H transfer to the surface, AlH2(N(CH3)2)* → AlH(N(CH3)2)* + H*, on Al-terminated RuAl(100)
functional: optB88-vdW//rev-vdW-DF2
remark: this method puts whole depositions too far uphill
reaction energy with each species adsorbed separately: 0.49 eV